Simulation summary

According to r2SCAN+U+rVV10, Cr₄O₅F₂ (P1, triclinic) has an exfoliation energy per unit area of 19.8 meV Å⁻². At the vdW-DF-cx level, TaSeCl (P21/m) shows an exfoliation energy per unit area of 18.5 meV Å⁻². According to r2SCAN+D4, V2O5 (Pnma) has an exfoliation energy per unit area of 22.3 meV Å⁻². According to r2SCAN+U+rVV10, CoTeO₃ (R3̄, rhombohedral) has an exfoliation energy per unit area of 17.7 meV Å⁻². At the r2SCAN+rVV10 level, Sr₂Mg₁₂Mn₄Rh₉Pd₈ (P3̄m1, trigonal) shows an exfoliation energy per unit area of 33.9 meV Å⁻² and an exfoliation energy per unit area without the van der Waals term of 24.7 meV Å⁻². According to r2SCAN+rVV10, Cs₆OTe (R3̄m, rhombohedral) has an exfoliation energy per unit area of 14.7 meV Å⁻². According to r2SCAN+D4, Ge3AsTe6 (P21/m) has an exfoliation energy per unit area of 22.2 meV Å⁻² and an exfoliation energy per unit area without the van der Waals term of 8.1 meV Å⁻². According to vdW-DF3-opt2, Nb2SiS4F3 (R3m) has an exfoliation energy per unit area of 7.3 meV Å⁻².